First-principles data

With r²SCAN, we obtain for CaMg2Co9 (space group R-3m) a spontaneous magnetization of 1.06 T and a P(E_F) of -60 %.

Calculations on Ca5MgGa2 (space group I4/mcm) with r²SCAN yield a spontaneous magnetization of 0.013 T and a P(E_F) of 4 %.